Computed values

Calculations on Nb2Mo5 in C2/m with HISS yield a calculated band-gap energy of 0.00 eV.
With HSE06 hybrid DFT, we obtain for CrRu2Ni9 in P4/mmm an atomic volume of 11.9 A^3/atom.
With RPA@r2SCAN, we obtain for Sr2BiI in R-3m (P2/m chemical order, 50% hetero-pairs) an energy difference ΔE with respect to the R-3m ordered configuration of -0.172 meV/atom.
Calculations on Sr2LaTaO6 in R-3 with r2SCAN meta-GGA yield an electron effective mass of 0.72 m_e.